Calculated properties

At the DFT-PBEsol level, Pb substituting for Nb in rock-salt NbC (Fm-3m) (1 in 16) shows an energy of substitution of 7.88 eV.

According to mBEEF, a titanium-on-strontium substitution (Ti$_{\mathrm{Sr}}$) (10-fold site) in rhombohedral Sr$_3$V$_2$O$_8$ (No. 166) (1 of 6 replaced) (remark: doubtful: it includes the strain energy of another functional's geometry) has an energy of substitution of 3.95 eV.

At the DFT-r2SCAN level, a magnesium-on-tungsten substitution (Mg$_{\mathrm{W}}$) in hexagonal WN (No. 187) (1 of 18 replaced) shows an energy of substitution of -3.48 eV.

According to DFT-r2SCAN, an arsenic-on-selenium substitution (As$_{\mathrm{Se}}$) (4-fold site) in monoclinic La$_2$Se$_3$ (No. 11) (1 of 24 replaced) has an energy of substitution of 2.50 eV.

At the DFT-PBEsol level, a tellurium-on-lead substitution (Te$_{\mathrm{Pb}}$) (3-fold site) in tetragonal Pb$_3$O$_4$ (No. 135) (1 of 12 replaced) shows an energy of substitution of 0.56 eV.

According to r2SCAN+D3(BJ)+SOC, an arsenic-on-selenium substitution (As$_{\mathrm{Se}}$) (8-fold site) in tetragonal ZrSe$_2$ (No. 129) (1 of 16 replaced) has an energy of substitution of 1.17 eV.

According to DFT-r2SCAN, a nitrogen-on-oxygen substitution (N$_{\mathrm{O}}$) (next to 1 Bi) in orthorhombic KBa$_2$BiO$_5$ (No. 71) (1 of 20 replaced) has an energy of substitution of 4.85 eV.

At the r2SCAN+rVV10 level, B substituting for Ge (site 9 of 12) in SnGe12Si3 (Pm) (1 in 24) (remark: doubtful: it includes the strain energy of another functional's geometry) shows an energy of substitution of 0.91 eV.